Computed values

SrMg8Ir4 (I4/mmm)
functional: optB88-vdW
density of states N(E) averaged over approximately E_F ± 0.4 eV: 0.680 states/eV per atom

VMo3Ge5Si3 (Pm), Sn-for-Ge substitution (Sn_Ge) (site 1 of 5), 1/10 substitution
functional: DFT (r2SCAN)
density of states N(E) averaged over approximately E_F ± 0.4 eV: 0.268 states/eV per atom

Au8Ag3In2 (Cmmm), neutral Ag on the In site (Ag_In), 26-atom simulation cell
functional: DFT (PBEsol)
density of states N(E) averaged over approximately E_F ± 0.4 eV: 0.295 states/eV per atom

Ta4Cr3C7 (R3), Ti-for-Ta substitution (Ti_Ta) (site 1 of 2), 1/8 substitution
functional: hybrid DFT (HSE06)
remark: doubtful: the cell isn't fully relaxed
density of states N(E) averaged over approximately E_F ± 0.4 eV: 0.121 states/eV per atom
DOS spin polarization near E_F: -4.98 %
total magnetic moment per cell: 16.41 μ_B
maximum local spin moment: 2.577 μ_B

Mg2Ga5 (I4/mmm), neutral Mg vacancy (V_Mg), 28-atom simulation cell
functional: optPBE-vdW
density of states N(E) averaged over approximately E_F ± 0.4 eV: 0.316 states/eV per atom

Na2MgIrO4 (P2/m), N-for-O substitution (N_O) (6-fold site), doped with 6.25% nitrogen
functional: DFT (PBEsol)
density of states N(E) averaged over approximately E_F ± 0.4 eV: 0.379 states/eV per atom
DOS spin polarization near E_F: -37.16 %
total magnetic moment per cell: 0.947 μ_B
maximum local spin moment: 0.483 μ_B

ZrVCu2Ga4 (P4mm)
functional: DFT (LDA)
density of states N(E) averaged over approximately E_F ± 0.4 eV: 0.581 states/eV per atom

HfTiCrSi2 (Cmmm)
functional: DFT (r2SCAN)
density of states N(E) averaged over approximately E_F ± 0.4 eV: 0.489 states/eV per atom
highest Γ-point phonon frequency of the simulation cell: 509.8 1/cm

LaRuIn (P31m), neutral La on the Ru site (La_Ru) (next to 3 In and 6 La), 27-atom simulation cell
functional: HSE12s
density of states N(E) averaged over approximately E_F ± 0.4 eV: 0.582 states/eV per atom

LaPdIn (P31m), neutral La vacancy (V_La), 27-atom simulation cell
functional: hybrid DFT (HSE06)
density of states N(E) averaged over approximately E_F ± 0.4 eV: 0.577 states/eV per atom

Mg2Cu3Ge (P6_3/mmc), Fe-for-Cu substitution (Fe_Cu), 1/18 substitution
functional: DFT (PBEsol)
density of states N(E) averaged over approximately E_F ± 0.4 eV: 0.285 states/eV per atom
DOS spin polarization near E_F: -19.79 %
total magnetic moment per cell: 2.075 μ_B
maximum local spin moment: 1.912 μ_B

Cu4In (C2/c)
functional: r2SCAN+D3(BJ)-ATM
density of states N(E) averaged over approximately E_F ± 0.4 eV: 0.284 states/eV per atom

Ca4Ir (I41/amd), (001) surface, 8.1 Å film
functional: DFT (r2SCAN)
density of states N(E) averaged over approximately E_F ± 0.4 eV: 0.645 states/eV per atom

LaPtGaN (P4/nmm)
functional: hybrid DFT (HSE06)
density of states N(E) averaged over approximately E_F ± 0.4 eV: 0.264 states/eV per atom

IrRhIn2 (P4/mmm), Ni-for-Rh substitution (Ni_Rh), 1/8 substitution
functional: DFT (LDA)
density of states N(E) averaged over approximately E_F ± 0.4 eV: 0.472 states/eV per atom

Co3NiSi4 (P4/mmm)
functional: DFT (PBEsol)
density of states N(E) averaged over approximately E_F ± 0.4 eV: 0.661 states/eV per atom
DOS spin polarization near E_F: -17.57 %
maximum local spin moment: 0.393 μ_B

Ba2RuRhGe2 (P-4m2), Pt-for-Rh substitution (Pt_Rh), 1/4 substitution
functional: DFT (LDA)
density of states N(E) averaged over approximately E_F ± 0.4 eV: 0.601 states/eV per atom

HfZr5In6 (Immm)
functional: r2SCAN+SOC
density of states N(E) averaged over approximately E_F ± 0.4 eV: 0.600 states/eV per atom

Ca2Ir4InGe3 (C222)
functional: DFT (PBEsol)
density of states N(E) averaged over approximately E_F ± 0.4 eV: 0.422 states/eV per atom

Ba2TiRuO6 (I4/mmm), neutral interstitial O (O_i), 30-atom simulation cell
functional: DFT (PBEsol)
density of states N(E) averaged over approximately E_F ± 0.4 eV: 0.299 states/eV per atom
DOS spin polarization near E_F: -39.58 %
total magnetic moment per cell: 5.989 μ_B
maximum local spin moment: 1.165 μ_B

SrPtCuAl5 (Imm2)
functional: optB88-vdW
density of states N(E) averaged over approximately E_F ± 0.4 eV: 0.281 states/eV per atom

CaMg8Y3 (P3m1)
functional: TASK
density of states N(E) averaged over approximately E_F ± 0.4 eV: 0.655 states/eV per atom

CrPt (P4/mmm), neutral Pt on the Cr site (Pt_Cr), 32-atom simulation cell
functional: DFT (PBEsol)
remark: not the ground state; doubtful
density of states N(E) averaged over approximately E_F ± 0.4 eV: 0.712 states/eV per atom
DOS spin polarization near E_F: 16.08 %
total magnetic moment per cell: 2.744 μ_B
maximum local spin moment: 2.297 μ_B

TiVAl2 (P4/mmm), neutral V vacancy, 36-atom cell
functional: rev-vdW-DF2
density of states N(E) averaged over approximately E_F ± 0.4 eV: 0.798 states/eV per atom